{"compound": "LaCuAlSi2", "space_group": "I-4m2", "system": "(100) surface, 8.1 Å film", "method": "r²SCAN+SOC", "work function Φ [eV]": 3.75}
{"compound": "UIrSi3", "space_group": "I4mm", "method": "DFT-r2SCAN", "electronic DOS in a window of about ±0.2 eV centered on the Fermi energy [states/eV per atom]": 0.541, "DOS spin polarization near E_F [%]": 50.53, "highest spin magnetic moment among all atomic sites [Bohr magnetons]": 2.376}
{"compound": "cobalt metal", "system": "(0001) film, ~15 Å thick, outermost Co replaced by Ni", "method": "DFT-r2SCAN", "net magnetization [μB/atom]": 1.70}
{"compound": "NiCu2Sn4(010) slab", "space_group": "C2/m", "system": "8.2-Å-thick slab", "method": "HSE12", "theoretical bandgap energy [eV]": 0.00}
{"compound": "Sc6Te5BrS6", "space_group": "Imm2", "system": "mid pair", "method": "DFT-r2SCAN", "remark": "doubtful", "pair interaction energy E_int (negative values indicate attraction) [eV]": 0.019}
{"compound": "CrRh2(001) slab", "space_group": "I4_1/amd", "system": "16.9-Å-thick slab", "method": "DFT-PBEsol", "surface formation energy [J m⁻²]": 2.96}
{"compound": "SrCdAsI", "space_group": "R-3m", "system": "sheet, 1 layer", "method": "rVV10", "m_e* [m0]": 0.08}
{"compound": "ScCo4Sb2", "space_group": "P4_2/mnm", "method": "BEEF-vdW", "electronic DOS in a window of about ±0.4 eV centered on the Fermi energy [states/eV per atom]": 1.178, "DOS spin polarization near E_F [%]": -48.24, "highest spin magnetic moment among all atomic sites [Bohr magnetons]": 1.154}
{"compound": "W2CoPt5", "space_group": "Amm2", "method": "DFT-r2SCAN", "mean Pt–neighbor distance (12 nearest neighbors) [Å]": 2.760}
{"compound": "FeCo8Ni3", "space_group": "P-31m", "method": "DFT-HSE06", "electronic DOS in a window of about ±0.4 eV centered on the Fermi energy [states/eV per atom]": 0.357, "DOS spin polarization near E_F [%]": -44.01, "highest spin magnetic moment among all atomic sites [Bohr magnetons]": 3.164}
{"compound": "In2Al2P3As", "space_group": "Fmm2", "system": "Te substituting for As, 1 in 4", "method": "DFT-r2SCAN", "substitutional energy [eV]": 1.34}
{"compound": "Ru3Ga2Al", "space_group": "Cmmm", "method": "AM05", "electronic DOS in a window of about ±0.2 eV centered on the Fermi energy [states/eV per atom]": 0.850}